* ruthenium (Ru) (P63/mmc), randomly distributed B interstitials, 12.0 per 100 lattice sites, atoms at rest, averaged over directions: r2SCAN + Kubo-Greenwood on PBEsol geometries (remark: not checked against measurements) ρ_0 39.4 micro-ohm cm, residual resistivity per unit defect concentration 3.3 μΩ cm per % of sites
* tungsten (W) (Im-3m), randomly distributed substitutional P on W sites, 12.0 per 100 lattice sites, atoms at rest, averaged over directions: PBEsol + Kubo-Greenwood (remark: not checked against measurements; spin-orbit coupling, which is left out, would probably raise it) ρ_0 104 micro-ohm cm, residual resistivity per unit defect concentration 8.7 μΩ cm per % of sites
* rhodium aluminide (RhAl) (Pm-3m), randomly distributed substitutional Rh on Al sites, 11.8 per 100 lattice sites, or 24% of the Al sites, atoms at rest, averaged over directions: LDA + Kubo-Greenwood on PBEsol geometries (remark: not checked against measurements; a cell changed shape, which a film might not allow) ρ_0 158 micro-ohm cm, residual resistivity per unit defect concentration 13 μΩ cm per % of sites
* titanium (Ti) (P63/mmc), randomly distributed N interstitials, 6.2 per 100 lattice sites, atoms at rest, averaged over directions: PBEsol + Kubo-Greenwood (remark: not checked against measurements; the extrapolation to zero broadening is over 20% unsure) ρ_0 66.1 micro-ohm cm, residual resistivity per unit defect concentration 11 μΩ cm per % of sites
* AlIr (Pm-3m), disorder due to antisite defects, long-range order parameter 0.75, where 1 is ordered and 0 random, atoms at rest, averaged over directions: PBEsol + Kubo-Greenwood (remark: not checked against measurements; spin-orbit coupling, which is left out, would probably raise it; a cell changed shape, which a film might not allow) ρ_0 217 micro-ohm cm
* molybdenum (Mo) (Im-3m), randomly distributed H interstitials, 6.0 per 100 lattice sites, atoms at rest, averaged over directions: LDA + Kubo-Greenwood on PBEsol geometries (remark: not checked against measurements) ρ_0 4.7 micro-ohm cm, residual resistivity per unit defect concentration 0.78 μΩ cm per % of sites
* nickel disilicide (NiSi2) (Fm-3m), disorder due to antisite defects, long-range order parameter 0.74, where 1 is ordered and 0 random, atoms at rest, averaged over directions: r2SCAN + Kubo-Greenwood on PBEsol geometries (remark: not checked against measurements) ρ_0 110 micro-ohm cm
* copper (Cu) (Fm-3m), randomly distributed O interstitials, 12.0 per 100 lattice sites, atoms at rest, averaged over directions: r2SCAN + Kubo-Greenwood on PBEsol geometries (remark: not checked against measurements) ρ_0 96.7 micro-ohm cm, residual resistivity per unit defect concentration 8.0 μΩ cm per % of sites
* ReAl6 (Cmcm), randomly located rhenium vacancy defects (V_Re), 6.1 per 100 lattice sites, or 43% of the Re sites, atoms at rest, averaged over directions: PBEsol + Kubo-Greenwood (remark: not checked against measurements; the perfect host distorts too) ρ_0 82.3 micro-ohm cm, residual resistivity per unit defect concentration 13 μΩ cm per % of sites
* Ru2Si in the amorphous state, melt-quenched, atoms at rest: LDA + Kubo-Greenwood on PBEsol geometries (remark: the same calculation in r2SCAN missed its lab check on glasses; a learned potential made the glass) zero-temperature resistivity 168 micro-ohm cm
* Mo80N20 in the amorphous state, melt-quenched, atoms at rest: LDA + Kubo-Greenwood on PBEsol geometries (remark: the same calculation in r2SCAN missed its lab check on glasses; a learned potential made the glass) zero-temperature resistivity 119 micro-ohm cm
* Mo3Si in the amorphous state, melt-quenched, atoms at rest: r2SCAN + Kubo-Greenwood on PBEsol geometries (remark: this method missed its lab check on glasses; not fully relaxed; a learned potential made the glass) zero-temperature resistivity 139 micro-ohm cm